Calculated properties

## tetragonal AgInSe₂, +2.4% [001] uniaxial strain
GW (G0W0 from HSE06) results
calculated band gap: 0.99 eV
expt.: unstrained AgInSe2 (chalcopyrite, I-42d): band gap 1.24 eV (300 K)

## In5Ga3S8 in P3m1
rev-vdW-DF2 results
hole mass (harmonic mean over directions): 0.538 m_e